Computed values

Calculations on the reaction O-InMe(dmp)* + O3 → O-In(dmp)(OOOMe)* (oxidant's insertion; following O-H* + InMe2(dmp) → O-InMe(dmp)* + CH4; the grafted In is bonded to one O of the surface; dmp = 3-dimethylaminopropyl) on α-cristobalite SiO$_2$(101) with 4.9 single Si-OH groups per nm² (1.63 nm² slab cell) with rev-vdW-DF2//r2SCAN+rVV10 (remark: not checked against measurements) yield a reaction energy relative to the separated reactants of -2.73 eV.
Calculations on SiH$_3$* → SiH$_2$* + H* on a RuSi(110) slab (CsCl type, Ru/Si-terminated) with a preadsorbed Si coverage of 14.4 nm⁻² (simulation cell of 0.97 nm² in the surface plane) with rev-vdW-DF2 (remark: this method missed its lab check on clean surfaces' barriers; the surface itself rearranges; the barrier may be too high, as the path starts above the reactants' lowest state) yield an activation energy (E$_a$) relative to the adsorbed reactant state of 0.88 eV and an activation barrier for the back reaction starting from separately adsorbed products of 0.97 eV.
Calculations on the reaction IrCp(CO)2* → Ir(cyclo[CCHCHCHCH])(CO)2* + H* on Ir(211) precovered with 7.7 CO per nm² (1.82 nm² cell) with rev-vdW-DF2 (remark: this method missed its lab check on clean surfaces' barriers) yield a transition-state level on the energy profile, with the gas-phase reactant as zero of -2.02 eV and a ΔE$_{TS}$ relative to the clean surface (gas-phase reference for both) of 2.15 eV.
Calculations on the breakup of surface-bound RhCl(PF₃)₂ into adsorbed RhCl(PF₃) and PF₃ fragments on the (211) face of rhodium already carrying 7.3 CO per square nanometer (surface cell area 1.78 nm²) with optB88-vdW//rev-vdW-DF2 (remark: the same calculation in rev-vdW-DF2 missed its lab check on clean surfaces' barriers; it may split as it lands) yield an activation energy (E$_a$) relative to the adsorbed reactant state of 0.14 eV.
Calculations on a surface O atom (bonded to Zr, and to Ti of the adsorbate; 0.8 Å above the adsorbate-free surface's top heavy atom) beside the adsorbed product of the step O-H* + TiCl4 → O-TiCl3* + HCl on hydroxylated monoclinic ZrO2(-111), with 4.5 bridging OH per nm² (coverage 0.75 per nm²) with PBEsol ΔSCF on r2SCAN+rVV10 geometries (remark: its lab check passed, but had no case like this; the product may have lower forms) yield an O 1s core-level binding energy (CLBE, from the surface's pre-adsorption vacuum level, aligned to one measured peak) of 535.02 eV and a XPS chemical shift of O 1s from the substrate component of 0.19 eV.
With HSE06 ΔSCF, we obtain for an O atom (bonded to 1 H at 0.97 Å, 1 Si at 1.73 Å and 1 Al at 1.93 Å; bonded to the added H; 0.8 Å into the amorphous Al2O3 from the interface at the Si face (0001) of 4H-SiC) at interstitial H (charge +1; 1.2 Å into the amorphous Al2O3 from the interface at the Si face (0001) of 4H-SiC) in a stack of Al$_2$O$_3$/4H-SiC(0001) (remark: atoms' shifts narrowly missed their lab check; one small model of the interface) a ΔE$_B$(O 1s) relative to the same atom in the defect-free system of 3.74 eV.
With detailed balance with unit sticking on r2SCAN+rVV10//rev-vdW-DF2, we obtain for AlH(CH3)2 adsorbed on Al/Cu-terminated θ-CuAl2(101) (remark: the same calculation in rev-vdW-DF2 missed its lab check on binding energies) a log10 of the rate constant for desorption in s⁻¹ at 200 °C of 0.0, a log10 of the rate constant for desorption in s⁻¹ at 300 °C of 2.9 and a log10 of the rate constant for desorption in s⁻¹ at 400 °C of 4.9.
With RPBE on rescaled rev-vdW-DF2 geometries, we obtain for substitutional Sn on the Ti site 4.2 Å below the Si-terminated C49-TiSi$_2$(021) surface (cell axes ordered a < c < b) (remark: the same calculation in rev-vdW-DF2 missed its lab check on pure metals; the real surface would probably be partly covered by its own adatoms) an energy to substitute tin for titanium, with solid α-tin and solid titanium as reservoirs of 5.59 eV.